Computed values

compound	space group	system	functional	E_form [eV atom⁻¹]
Cu₂Ga₅O₂N	#10	without spin polarization	r²SCAN	-0.81
InZr₂SiN₅	#130	-	r²SCAN	-1.12
NiSbO(PO₄)	#14	-	r²SCAN+U+rVV10	-1.88
Ba₂MnF₇	#15	-	r²SCAN+U	-3.68
Li₃Te₂	#164	-	r²SCAN	-0.99
Hf2TaC2N	P-3m1	-	r²SCAN	-1.29
V₃W₅Cu₂	#166	-	r²SCAN	0.15
YWN₃	#9	-	r²SCAN	-1.05
Co3Cu5	R-3m	-	r²SCAN	0.04
DyZr3N2	P21/c	-	r²SCAN	-1.31
K₃CuSb₂	#15	-	r²SCAN	-0.36
CrAl	#221	-	r²SCAN	-0.23
Zr3MoN5	C2/m	-	r²SCAN	-1.48
CdIn₄C₄H₁₀F₁₂	#160	-	r²SCAN	-1.48
CsCl-type caesium auride	#221	-	r²SCAN	-0.36
CuVO₂	#12	-	r²SCAN+U	-1.81